First-principles data

According to DFT (r2SCAN), an O atom (bonded to 2 Ga and 2 Zn; 2.63 Å from the defect) at interstitial H (charge -1; as H on metal; nearest metals Ga at 1.6 Å, Zn at 2.3 Å, Zn at 2.4 Å, Ga at 2.7 Å and Zn at 3.1 Å) in a-In–Ga–Zn–O with cation ratio In:Ga:Zn = 1:3:2 (remark: not checked against measurements; a learned potential made the glass; usually not the lowest form at this charge; without the cell's charged background, about 0.2 eV higher per unit of positive charge; with the core hole its sign may differ) has an O 1s binding energy shift in the initial-state approximation, relative to the O mean in the pristine film of 0.31 eV and a change in the atom's initial-state O 1s binding energy on introducing the defect of -0.18 eV.

According to r2SCAN+rVV10, a 4-atom Mg cluster on Rh(111) (unreacted with the surface) (remark: this method missed its lab check; the slab's magnetism may be an artefact) has a heaped or upright form energy, taken relative to the flat-lying form of 1.95 eV.

At the optB88-vdW//rev-vdW-DF2 level, SiH2Cl2 adsorbed on Si-terminated tetragonal WSi2(112) precovered with 14.5 Si per nm² (1.24 nm² cell) (remark: the same calculation in rev-vdW-DF2 missed its lab check on clean surfaces; the surface itself rearranges; the layer rearranges into a lower form than its reference; an adsorbed state may be short-lived; the search may have missed a lower arrangement of the layer) shows a chemisorption or physisorption energy (negative if bound) of -0.67 eV and a coverage-induced change in adsorption energy from the clean surface (positive if weaker) of -0.22 eV.

According to DFT-LDA, perovskite SrZrO3 with 1 Cd for Sr in 8 formula units (stress-free, space group Pm, pseudocubic axes a ≤ b ≤ c) (remark: the same calculation in PBEsol on the r2SCAN+rVV10 structure missed its lab check) has a clamped-ion permittivity ε<sub>∞</sub>,a of 4.73, a high-frequency dielectric constant along b of 4.83 and an optical permittivity ε<sub>∞</sub> along c of 4.73.